Simulation summary

When an Al-for-Ge substitution (AlGe) in GeHf4Sn [No. 124] (12.5% Al) is calculated with r²SCAN, the density of electronic states g(E) within roughly 0.4 eV on either side of the Fermi level is 0.448 states/eV per atom. When a Sb-for-Ta substitution (SbTa) (site 2 of 2) in N4Ta2TiW [No. 156] (25% Sb) is calculated with optB88-vdW, the density of electronic states g(E) within roughly 0.4 eV on either side of the Fermi level is 0.303 states/eV per atom. We ran r²SCAN on a neutral Mg-site vacancy (VMg) in MgSc2Sn [No. 123] (32-atom cell) and found that its density of electronic states g(E) within roughly 0.4 eV on either side of the Fermi level is 0.926 states/eV per atom. When a neutral Zr vacancy in Zr3InB [Pm-3m] (35-atom cell) is calculated with r²SCAN, the density of electronic states g(E) within roughly 0.4 eV on either side of the Fermi level is 0.538 states/eV per atom.